{"formula": "Mg4RhGa", "sg": "C2/c", "xc": "r²SCAN", "intraband plasma frequency [eV]": 3.73, "r.m.s. Fermi speed [×10⁵ m/s]": 5.24, "resistivity–mean free path product (ρλ) [×10⁻¹⁶ Ω m²]": 20.2, "lowest Drude plasma frequency [eV]": 3.21, "maximum plasma frequency [eV]": 4.05, "ρλ product along the best axis [×10⁻¹⁶ Ω m²]": 16.6}
{"formula": "LaAu4GaAl8", "sg": "I4/mmm", "xc": "r²SCAN", "imaginary part of the interband dielectric function at 3 eV": 15, "imaginary part of the interband dielectric function at 5 eV": 6.7}
{"formula": "CaPtSi2Zn", "sg": "#119", "xc": "r²SCAN", "Fermi-level DOS projected onto Ca 3d orbitals (per eV per Ca atom)": 0.26, "Fermi-level DOS projected onto Pt 5d orbitals (per eV per Pt atom)": 0.26, "Fermi-level DOS projected onto Zn 3d orbitals (per eV per Zn atom)": 0.017, "Fermi-level DOS projected onto Si 3p orbitals (per eV per Si atom)": 0.31}
{"formula": "CaNi4O8", "sg": "#166", "xc": "r²SCAN+U", "electron effective mass in the ab plane [m_e]": 1.8, "electron effective mass along [001] [m_e]": 5.7}
{"formula": "Tl2SrNpF8", "sg": "Pmmm", "xc": "r²SCAN+U", "depth of the opposite-spin VBM below the overall VBM [eV]": 0.44, "conduction band edge splitting ΔEc between spin channels [eV]": 0.90}
{"formula": "Ga4Al5", "sg": "Cmmm", "xc": "r²SCAN", "⟨q_Bader⟩(Ga) [e]": -0.49, "⟨q_Bader⟩(Al) [e]": 0.39}
{"formula": "Tl3BiSc2S6", "sg": "C2/m", "xc": "r²SCAN", "average Bader volume per Tl atom [Å3]": 28.9, "average Bader volume per Bi atom [Å3]": 21.4, "average Bader volume per Sc atom [Å3]": 10.4, "average Bader volume per S atom [Å3]": 27.8}
{"formula": "CsKTe5", "sg": "#8", "xc": "r²SCAN+rVV10", "Vzz(Cs) [×10²¹ V/m²]": -4.45, "EFG asymmetry parameter η at the Cs site": 0.24, "magnitude of CQ(Cs) [MHz]": 0.369, "highest ν_NQR(Cs) [MHz]": 0.079, "Vzz(K) [×10²¹ V/m²]": -0.72, "EFG asymmetry parameter η at the K site": 0.21}